Simulation summary

We ran DFT (r2SCAN) on Cu₂Ga₃Zr₂ (#63) and found that its density is 7.54 g/cm³, its energy above competing phases is 9 meV/atom, its cohesive energy is 4.46 eV/atom and its states at Fermi level is 0.25 per eV per atom.